Simulation summary

DFT (r2SCAN) run on CoIn8 (P31m), V_In⁰ (next to 1 Co and 8 In), in the indium-rich limit, using a cell of 27 atoms finished: formation energy = 0.60 eV
hybrid DFT (HSE06) run on AuTlBr4 (C2/m), two-dimensional crystal, thickness of 2 layers finished: theoretical bandgap energy = 1.68 eV